Simulation summary

According to DFT (r2SCAN), trigonal MgLaAuP2 (space group P3m1) has an elastic stiffness coefficient c13 of 44.37 GPa, an elastic stiffness coefficient c33 of 130.5 GPa, an elastic stiffness coefficient c44 of 30.85 GPa, a Poisson's ratio νH in the Hill approximation of 0.275, a polycrystalline P-wave velocity of 4.581 km s⁻¹ and a transverse sound velocity vt of the polycrystalline aggregate of 2.552 km s⁻¹.

According to GW (G0W0 from PBEsol), Be2CuInS4 (space group I-42m) has a calculated band gap Eg of 2.55 eV.

According to PET-OMAD-S+D3(BJ) (machine-learned potential), monoclinic Ga2Se2S (space group Cm) (remark: without LO-TO splitting) has an ω_max(Γ) of 344 cm^-1.

According to r2SCAN+D4, tetragonal CdHgS2 (space group I-42d) (+1.5% biaxial strain in (100), no Poisson relaxation) has a calculated band gap Eg of 0.55 eV.

According to DFT (r2SCAN), Ga2SeTe2 (space group Cc) has an ε(0) of 11.4.

According to DFT (PBEsol), rhombohedral CaLaAsSe (space group R3m) has an incompressibility of 57 GPa.

According to DFT (PBEsol), Mg3Sc2 (space group R-3m) has an incompressibility of 43 GPa.

According to PET-OMAD-S (machine-learned potential), monoclinic Y3Zn2CdIn6 (space group C2/m) (-1% [010] uniaxial strain) (remark: without LO-TO splitting) has an ω_max(Γ) of 185 cm^-1.

According to hybrid DFT (HSE06), SrB2PtO6 (space group R-3) (at 8 GPa) has a calculated direct gap Eg,dir of 4.370 eV.

According to AM05, tetragonal Y4NbV3Si4 (space group I-42m) (same cell size and shape as Sc4NbV3Si4) has a magnetic moment of 0.01 μ_B/atom.

According to B3LYP, orthorhombic strontium metaborate (SrB2O4) (space group Cccm) has an incompressibility of 97 GPa.

According to DFT (PBEsol), tetragonal Ca2AgY (space group P4mm) (same cell size and shape as Ca2MgY) (remark: doubtful) has an electron-phonon coupling parameter of 0.308.

At the DFT (PBEsol) level, tetragonal Ir4Cu (space group I4/m) shows an atomic volume of 13.6 Å³/atom.

At the DFT (PBEsol) level, trigonal In2Ga5AlN8 (space group P3m1) shows an atomic volume of 12.2 Å³/atom.

According to TASK, tetragonal CdHgZn2Se4 (space group I-4) has a calculated band gap Eg of 1.58 eV.

At the SevenNet-0 (machine-learned potential) level, rhombohedral Sc2SnSb (space group R-3m) (remark: doubtful: it relaxed to a cell whose proportions differ from the given one's by over 8%) shows an elastic stiffness coefficient c44 of 31.55 GPa, a Poisson's ratio νH in the Hill approximation of 0.402, a polycrystalline P-wave velocity of 3.803 km s⁻¹, a transverse sound velocity vt of the polycrystalline aggregate of 1.540 km s⁻¹ and a Debye temperature from elastic constants of 177.0 K.

At the DFT (LDA) level, cubic Mg6In2N (space group Fm-3m) shows a lowest q = 0 optical phonon frequency ν_opt (minus sign if imaginary) of 88.86 cm^-1.

At the DFT (r2SCAN) level, Ba3FeBi2O9 (space group P-3m1) (at 3 GPa) shows an atomic volume of 14.6 Å³/atom.

According to DFT (LDA), tetragonal GaAlN2 (space group P4/nmm) ([110], [001] shear strain component = +3%) has a calculated band gap Eg of 1.85 eV.

At the DFT (LDA) level, rhombohedral BaPdCuGa (space group R3m) shows a ΔHf of -0.45 eV/atom.

According to DFT (PBEsol), tetragonal strontium titanium trioxide (+2% strain along [100], no Poisson relaxation) has a strain-induced change in total energy of 4.514 meV per atom and an applied uniaxial stress (σ > 0 for tension) of 6.101 GPa.

At the DFT (LDA) level, hexagonal PbZnSSe (space group P63mc) (P = 3 GPa) shows a calculated band gap Eg of 0.33 eV.

At the DD-r2SCANH level, orthorhombic indium orthovanadate (InVO4) (space group Cmcm) (+1.6% [100] uniaxial strain) shows a calculated band gap Eg of 5.83 eV.

At the DFT (PBEsol) level, rhombohedral Sc2SeTe (space group R-3m) shows an elastic stiffness coefficient c13 of 59.45 GPa, an elastic stiffness coefficient c33 of 124.2 GPa, an elastic stiffness coefficient c44 of 60.51 GPa, a direction-averaged ωp of 3.125 eV, a Drude ħω_p (ab-plane component) of 3.594 eV and a Drude plasma energy ħω_p along the c axis of 1.861 eV.

According to MS-B86bl, VInO2 (space group R-3m) has a N(E) within ~0.2 eV of EF of 0.514 states/eV per atom, a Fermi-surface average of vF of 2.150 10⁵ m/s, a spin polarization near EF of 78.92 % and a largest on-site spin moment of 1.711 μ_B.

At the PET-OMat-S (machine-learned potential) level, TaW3Mo4 (space group Pmmm) shows a Hill shear modulus of 120.7 GPa, a Young's modulus E in the Hill approximation of 314.0 GPa, a Poisson's ratio νH in the Hill approximation of 0.301, a polycrystalline P-wave velocity of 5.442 km s⁻¹, a transverse sound velocity vt of the polycrystalline aggregate of 2.903 km s⁻¹ and a Debye temperature from elastic constants of 381.7 K.

At the MACE-MPA-0+D3(BJ) (machine-learned potential) level, Sr3Bi2Se6 (space group R-3m) (-1.5% uniaxial strain along [1-100], other dimensions held) shows a strain-induced change in total energy of 1.677 meV per atom and an applied uniaxial stress (σ > 0 for tension) of -1.246 GPa.

According to DFT (PBEsol), FeIr4 (space group I4/m) (remark: not the ground state) has a magnetic moment of 0.51 μ_B/atom.

At the DFT (r2SCAN) level, orthorhombic Pt2IrGe (space group Fmmm) shows a N(E) within ~0.2 eV of EF of 0.629 states/eV per atom.

At the DFT (PBEsol) level, tetragonal IrWO5 (space group I4mm) (remark: doubtful) shows a mass density of 6.189 g cm⁻³, a lattice parameter c of 8.931 Å and an average of the 5 shortest interatomic distances from the Ir site of 1.936 Å.

According to LDA (VWN), monoclinic Cu5Ge (space group C2/m) has a N(E) within ~0.2 eV of EF of 0.310 states/eV per atom.

According to DFT (r2SCAN), tetragonal Sn3Si5 (space group I-42m) has an electron effective mass of 0.26 m_e.